First-principles data

At the PET-OMat-S (machine-learned potential) level, Au3Ag2Sn (R32) shows a ΔE_f of -0.07 eV/atom.
According to LAK, tetragonal potassium tellurate (I4/mmm) (remark: doubtful: it includes the strain energy of another functional's geometry) has a ΔE_f of -1.65 eV/atom.
According to DFT-PBEsol, orthorhombic CsCuCdTe2 (Cmme) has a ΔE_f of -0.47 eV/atom.
According to HSE06+D3(BJ), PtNiSe4 (P2/m) has a ΔE_f of -0.40 eV/atom.